| crystal | space group | method | ρ_calc [g/cm3] | nearest-neighbor distance averaged over all atoms [angstrom] | lattice parameter along the a axis [angstrom] | unit-cell parameter b [angstrom] | c [angstrom] | ⟨d_NN⟩ (Pd site, 12-fold coordination) [angstrom] |
|---|---|---|---|---|---|---|---|---|
| Re3Pd5 | Pmm2 | PBEsol | 15.75 | 2.692 | 2.719 | 4.436 | 9.537 | 2.733 |